Calculations on RuPt₂Al₄ (space group C2/m) with DFT-PBEsol yield a mean atomic volume of 15 A^3/atom.

With DFT-r2SCAN, we obtain for AgCdHgBSe₄ (space group I4̄) (ε_[100] = +2%, uniaxial) a mean atomic volume of 24 A^3/atom.